- anti-CdI2-type dititanium oxide: DFT (PBE) density of states N(E) averaged over approximately E$_{F}$ ± 0.2 eV 0.360 states/eV per atom
- V$_{3}$S$_{4}$ (trivanadium tetrasulfide) (space group #176), (0001) face, slab thickness = 4.8 Å: DFT (r2SCAN) density of states N(E) averaged over approximately E$_{F}$ ± 0.2 eV 0.623 states/eV per atom
- BaMgGe, (100)-oriented film, approx. thickness 12 Å, In instead of the outermost Mg: DFT (r2SCAN) density of states N(E) averaged over approximately E$_{F}$ ± 0.2 eV 0.365 states/eV per atom
- Al (aluminum), (110)-oriented film, approx. thickness 10 Å, Ni instead of the outermost Al: DFT (PBE) density of states N(E) averaged over approximately E$_{F}$ ± 0.2 eV 0.497 states/eV per atom
- ZrN (zirconium nitride) (space group #194), (10$\bar{1}$0) face, slab thickness = 11.1 Å: DFT (PBE) density of states N(E) averaged over approximately E$_{F}$ ± 0.2 eV 0.403 states/eV per atom
- NbWMoSi6 (space group Fmm2), (100) surface, 6.8 Å film: DFT (r2SCAN) density of states N(E) averaged over approximately E$_{F}$ ± 0.2 eV 0.724 states/eV per atom
- GeSb (germanium antimonide) (space group #225), (001) face, slab thickness = 5.7 Å: MS2 density of states N(E) averaged over approximately E$_{F}$ ± 0.2 eV 0.359 states/eV per atom
- TiSn2Se6 (space group C2/m): DFT (r2SCAN) density of states N(E) averaged over approximately E$_{F}$ ± 0.2 eV 0.205 states/eV per atom
- WC-type vanadium nitride (space group #187), (11$\bar{2}$0) face, slab thickness = 5.4 Å: WC density of states N(E) averaged over approximately E$_{F}$ ± 0.2 eV 0.758 states/eV per atom
- D022 TaPd$_{3}$ (space group #139), (100) face, slab thickness = 7.9 Å: DFT (PBE) density of states N(E) averaged over approximately E$_{F}$ ± 0.2 eV 0.843 states/eV per atom
- Ga$_{3}$Sn, (010)-oriented film, ~8 Å thick, indexed on the ordered crystal's axes, outermost Sn replaced by Zn: DFT (PBE) density of states N(E) averaged over approximately E$_{F}$ ± 0.2 eV 0.423 states/eV per atom
- CoCu (space group #187): DFT (r2SCAN) density of states N(E) averaged over approximately E$_{F}$ ± 0.2 eV 0.544 states/eV per atom, ⟨v$_{F}$⟩ 5.190 10⁵ m/s, spin polarization near E$_{F}$ -47.15 %, maximum spin magnetic moment on a single atom 1.918 μ_B
- B2 VMn: DFT (PBE) density of states N(E) averaged over approximately E$_{F}$ ± 0.2 eV 0.340 states/eV per atom, ⟨v$_{F}$⟩ 5.290 10⁵ m/s
- Nb2CN (space group P3m1), (11-20) surface, 4.9 Å film: DFT (PBE) density of states N(E) averaged over approximately E$_{F}$ ± 0.2 eV 0.344 states/eV per atom
- Mg$_{2}$Sn$_{2}$As$_{3}$ (space group #160), (11$\bar{2}$0) face, slab thickness = 10.1 Å: DFT (PBE) density of states N(E) averaged over approximately E$_{F}$ ± 0.2 eV 0.157 states/eV per atom
- K2NiF4-type Ba$_{2}$RuO$_{4}$: DFT (PBE) density of states N(E) averaged over approximately E$_{F}$ ± 0.2 eV 0.481 states/eV per atom, spin polarization near E$_{F}$ -9.16 %, maximum spin magnetic moment on a single atom 0.850 μ_B
- η-TiNi$_{3}$, (0001) face, slab thickness = 10.4 Å: r²SCAN+rVV10 (remark: doubtful) density of states N(E) averaged over approximately E$_{F}$ ± 0.2 eV 0.525 states/eV per atom
- PtAl (space group #123): AM05 density of states N(E) averaged over approximately E$_{F}$ ± 0.2 eV 0.347 states/eV per atom, ⟨v$_{F}$⟩ 8.767 10⁵ m/s
- vanadium dioxide(B) (space group #12), (001) face, slab thickness = 18.5 Å: DFT (PBE) density of states N(E) averaged over approximately E$_{F}$ ± 0.2 eV 0.431 states/eV per atom, spin polarization near E$_{F}$ 99.12 %, maximum spin magnetic moment on a single atom 0.972 μ_B
- TiNiSi$_{2}$, (100)-oriented film, ~8 Å thick, indexed on the ordered crystal's axes, outermost Ti replaced by Zr: RPBE density of states N(E) averaged over approximately E$_{F}$ ± 0.2 eV 0.390 states/eV per atom
- Nb (space group Im-3m): DFT (r2SCAN) density of states N(E) averaged over approximately E$_{F}$ ± 0.2 eV 1.411 states/eV per atom, ⟨v$_{F}$⟩ 6.022 10⁵ m/s
- rock-salt indium nitride, (110) face, slab thickness = 16.5 Å: DFT (r2SCAN) density of states N(E) averaged over approximately E$_{F}$ ± 0.2 eV 0.082 states/eV per atom
- TiMoN (space group P3m1): DFT (PBEsol) density of states N(E) averaged over approximately E$_{F}$ ± 0.2 eV 0.399 states/eV per atom, ⟨v$_{F}$⟩ 4.989 10⁵ m/s, shear modulus (VRH average) 132.3 GPa, Hill-averaged Young's modulus 336.6 GPa, single-crystal elastic constant C11 462.5 GPa, single-crystal elastic constant C12 108.1 GPa
- FeB-type manganese monoboride (space group #62): vdW-DF-C09 density of states N(E) averaged over approximately E$_{F}$ ± 0.2 eV 0.658 states/eV per atom, spin polarization near E$_{F}$ 28.63 %, maximum spin magnetic moment on a single atom 1.653 μ_B